Calculated properties

| Crystal | Symmetry | Functional | Mean bond length at the W site for 12-fold coordination [Å] |
|---|---|---|---|
| ScW5 | C2/m | r2SCAN meta-GGA | 2.898 |
| orthorhombic ordered NbMo<sub>0.5</sub>W<sub>0.5</sub>PtAl<sub>5</sub> | Fmm2 | r2SCAN meta-GGA | 2.784 |
| triclinic Al<sub>9</sub>Ir<sub>3</sub>MoPt<sub>3</sub>W<sub>8</sub> | P1 | r2SCAN meta-GGA | 2.829 |